Computed values

tetragonal In5Ga2N7 [No. 119] by PET-OMat-S (machine-learned potential) → B_0 130 GPa